Calculated properties

In3PAsSb [P3m1] by PET-MAD-S 1.6+D3(BJ) (machine-learned potential) → formation energy from the elements -0.27 eV atom⁻¹
TaSi3C4 [P3m1], Nb_Ta center, 1 in 4 by RPBE → density of states within about 0.4 eV of the Fermi energy 0.233 states/eV per atom
Ta2NbWMo2(010) surface [Cmm2], 4.6 Å film by r²SCAN+D3(BJ) → WF 4.64 eV
MgCdZnO3 [P3m1] by GGA-PBE → V/N 11.1 Å^3/atom
ScGe2SbTe5 [P3m1] by rev-vdW-DF2 → formation energy from the elements -0.41 eV atom⁻¹
Sb2Se2Te [R3m], 2D slab, 1 layer by PBE+D3(BJ) → cleavage energy E_cl 0.46 J m⁻²
Ni3Ga4(110) surface [C2/m], 10.9 Å film by GGA-PBE → WF 4.25 eV
ordered Zr0.5Ti0.5O2 [P21] by GGA-PBE → V/N 11.0 Å^3/atom
ordered Sn0.25Si0.25Ge0.5 [Pmm2], neutral H_i center, 32-atom cell by GGA-PBE → max. displacement of host atoms 0.477 Å
InGa2P3(11-20) surface [P3m1], 7.9 Å film by r2SCAN meta-GGA → ionization potential 5.55 eV
ordered Sc0.75Al0.25N(11-20) surface [R-3m], 6.2 Å film by rev-vdW-DF2 → calculated lowest direct band-gap energy E_dir 1.440 eV
Mg5Au(10-10) surface [R32], 6.2 Å film by PET-MAD-S 1.6 (machine-learned potential) → surface energy 0.79 J m⁻²
NbWSe3Te [P3m1] by optB88-vdW (remark: doubtful: the average over energy may be far from the value at the Fermi level itself, and can even change the other way) → density of states within about 0.4 eV of the Fermi energy 0.478 states/eV per atom
TeS3 [Im-3m], (111) surface, 9.6 Å film by GGA-PBEsol (remark: doubtful: it includes the strain energy of another functional's geometry) → surface energy 0.46 J m⁻²
Ta2O5 [Cmmm], W_Ta center, 1 in 8 by r2SCAN meta-GGA → calculated largest eigenvalue gap in the neighborhood of the Fermi level 2.400 eV, calculated highest occupied to lowest unoccupied eigenvalue gap 0.000 eV; vs measured: undoped Ta2O5 (phase not stated): band gap 4.2 eV (300 K)
NiAs-type PtSn [P63/mmc], (10-10) surface, 7.1 Å film by r2SCAN meta-GGA → surface energy 1.02 J m⁻²